Formula; Symmetry; Case; Theory; net magnetic moment of the simulation cell (spin only) [μ_B]; Maximum local spin moment [μ_B]
ZnMg6O7; R-3m; N_O (site 2 of 4), 4.76% N-doped; optB88-vdW; 1; 0.691
chalcopyrite MgSiAs2; I-42d; neutral V_As, 32-atom host supercell; SCAN; 1; 0.112